First-principles data

WMo2S2Se4 (Cm), -1.2% biaxial strain in the (001) plane; PET-OMAD-S+D3(BJ) (machine-learned potential); volume 17.6 Å³ per atom